Mg2Co2Ge (P4/mbm, tetragonal), point defect In_Ge, 25% In / HSEsol (remark: doubtful: this method may have relaxed the cell to another structure than the given one) / density of electronic states g(E) within roughly 0.4 eV on either side of the Fermi level: 0.271 states/eV per atom / spin polarisation near the Fermi level: -10.55 % / cell spin magnetic moment: 13.17 μ_B / largest local magnetic moment (spin contribution): 1.794 μ_B